According to r2SCAN, lanthanum sesquicarbide (I$\bar{4}$3d) has a lightness (L*) of 68, a CIE 1976 a* coordinate of -8, a yellowness (b*) of 18 and a C* (CIELAB color) of 20.